DFT results

crystal & space group & system & theory & remark & result \\
\hline
ordered K$_{0.5}$Na$_{0.5}$MgAs & P4mm, #99 & +3% biaxial strain in the (100) plane, other dimensions held & PBE & - & hole effective mass m$_h$* harmonically averaged over directions 0.263 m0; energy difference ΔE with respect to the unstrained lattice 8.687 meV/atom; mean in-plane stress (negative in compression) 1.691 GPa \\
B2NAs & P-6m2 & - & rev-vdW-DF2 & - & hole effective mass m$_h$* harmonically averaged over directions 0.104 m0 \\
LiAuS$_2$ & Pnnm, #58 & - & WC & - & hole effective mass m$_h$* harmonically averaged over directions 1.012 m0 \\
ordered Mg$_{0.25}$Cd$_{0.25}$Zn$_{0.5}$S & Pm, #6 & - & GLLB-SC & doubtful & hole effective mass m$_h$* harmonically averaged over directions 0.512 m0 \\